Calculated properties

Within scalar-relativistic ωB97M-V, an isolated neutral Cl–Ga atom pair (ΔE = E_pair − ΣE_atom, lowest electronic state identified) (remark: not checked against measurements) is found to have an interatomic potential at 0.5 Å of 1030.1 eV, an interatomic potential at 0.6 Å of 562.9 eV, an interatomic potential at 0.7 Å of 316.7 eV, an interatomic potential at 0.8 Å of 190.1 eV, an interatomic potential at 0.9 Å of 120.2 eV and an interatomic potential at 1 Å of 78.08 eV.

an isolated pair of neutral Cr and Se atoms (lowest electronic state found, relative to the separate atoms) was studied in scalar-relativistic PBE0 (remark: not checked against measurements), where its interatomic potential at 0.6 Å equals 745.5 eV, its interatomic potential at 0.7 Å equals 453.1 eV, its interatomic potential at 0.8 Å equals 281.7 eV, its interatomic potential at 0.9 Å equals 175.5 eV, its interatomic potential at 1 Å equals 110.1 eV and its interatomic potential at 1.1 Å equals 69.44 eV.

an isolated pair of neutral C and Al atoms (lowest electronic state found, relative to the separate atoms) was studied in scalar-relativistic Hartree-Fock (remark: not checked against measurements), where its interatomic potential at 0.3 Å equals 871.7 eV, its interatomic potential at 0.35 Å equals 612.6 eV, its interatomic potential at 0.4 Å equals 437.7 eV, its interatomic potential at 0.45 Å equals 318.0 eV, its interatomic potential at 0.5 Å equals 235.1 eV and its interatomic potential at 0.6 Å equals 135.6 eV.

Within scalar-relativistic PBE0, an isolated neutral Ba–Pb atom pair (ΔE = E_pair − ΣE_atom, lowest electronic state identified) (remark: not checked against measurements; lacks spin-orbit coupling, which matters here) is found to have an interatomic potential at 1.2 Å of 169.5 eV, an interatomic potential at 1.3 Å of 115.6 eV, an interatomic potential at 1.4 Å of 80.07 eV, an interatomic potential at 1.5 Å of 55.88 eV, an interatomic potential at 1.6 Å of 39.08 eV and an interatomic potential at 1.8 Å of 18.84 eV.